First-principles data

In on Si's site next to Pt on Si's site in diamond cubic Si in Fd-3m (charge 0, spin 1/2, about Cs symmetry) was studied in PBEsol on HSE06 geometries, where its total spin population on the In atoms equals 0.02 electrons, its total spin population on the Pt atoms equals 0.15 electrons and its total spin population on the Si atoms equals 0.84 electrons.